r2SCAN+D3(BJ)-ATM run on tetragonal AlInMgSe4 (I-4, no. 82), Si on the Al site, 1 out of 8 finished: energy of substitution = 2.9 eV
r²SCAN run on hexagonal titanium monosulfide (TiS) (P-6m2, no. 187), Mo on the Ti site, 1 out of 18 finished: energy of substitution = 2.4 eV
MACE-MPA-0 (machine-learned potential) run on Ca3ZnN (Pm-3m), As substituting for N, 1 in 8 finished: energy of substitution = 0.7 eV
SevenNet-l3i5 (machine-learned potential) run on tetragonal copper aluminate (CuAl2O4) (I41/amd, no. 141), Ge on the Al site, 1 out of 8 finished: energy of substitution = 3.0 eV
vdW-DF run on SrV3O7 (Pmmn), Bi substituting for V (9-fold site), 1 in 12 (remark: doubtful: it includes the strain energy of another functional's geometry) finished: energy of substitution = 4.6 eV
r2SCAN+rVV10 run on TlMnAlF6 (P312), Cl substituting for F, 1 in 18 finished: energy of substitution = 2.1 eV
r²SCAN run on triclinic Ag7Pd3 (P-1, no. 2), Pt on the Ag site (site 3 of 4), 1 out of 21 finished: energy of substitution = 0.1 eV
r2SCAN+rVV10 run on orthorhombic strontium orthostannate (Sr2SnO4) (Cmce, no. 64), In on the Sn site, 1 out of 4 finished: energy of substitution = 2.7 eV